First-principles data

F migration by the interstitial mechanism in fcc Ir [Fm-3m] (path: the lowest for long-range travel) was studied in r2SCAN (remark: the same calculation in PBEsol missed its lab check), where its ΔVm (> 0 if the migration barrier rises under compression) equals 0.2 Å³, its rate of change of the diffusion barrier with equibiaxial tensile strain in the (111) plane, lowest value over orientations equals -22 meV/%, its highest slope of migration energy vs. tensile biaxial strain in the (111) plane among hop orientations equals 10 meV/%, its min. dE_m/dε over orientations (uniaxial stress ∥ [100], tensile ε > 0) equals -22 meV/% and its maximum strain derivative of the migration barrier over orientations, uniaxial stress along [100] (tensile strain positive) equals 39 meV/%. Ga-vacancy-assisted migration of Ga-site Zr in β-Ga2O3 (path: the lowest for long-range travel along one line, charge -2) was studied in r2SCAN (remark: depends on the cell's size; a rival form or path lies close; not checked against measurements), where its ΔVm (> 0 if the migration barrier rises under compression) equals 1.1 Å³, its ∂Em/∂ε_biax in the (001) plane, tensile strain positive equals 137 meV/% and its dE_m/dε (uniaxial stress ∥ [100], tensile ε > 0) equals 97 meV/%. Within r2SCAN, Ti_i diffusion in Si (path: the lowest for long-range travel, charge 0) (remark: an unconfirmed saddle; this method missed its lab check) is found to have a ΔVm (> 0 if the migration barrier rises under compression) of 10.2 Å³, a rate of change of the diffusion barrier with equibiaxial tensile strain in the (001) plane, lowest value over orientations of -96 meV/%, a highest slope of migration energy vs. tensile biaxial strain in the (001) plane among hop orientations of -41 meV/%, a min. dE_m/dε over orientations (uniaxial stress ∥ [110], tensile ε > 0) of -103 meV/% and a maximum strain derivative of the migration barrier over orientations, uniaxial stress along [110] (tensile strain positive) of 12 meV/%. S migration by the vacancy mechanism in monoclinic HfO2 [P21/c] (path: the lowest for long-range travel within one plane, on O's site, paired with a vacancy of O, charge 0) was studied in r2SCAN (remark: a rival form or path lies close; not checked against measurements), where its ΔVm (> 0 if the migration barrier rises under compression) equals 4.6 Å³, its ∂Em/∂ε_biax in the (001) plane, tensile strain positive equals -98 meV/% and its dE_m/dε (uniaxial stress ∥ [100], tensile ε > 0) equals -59 meV/%.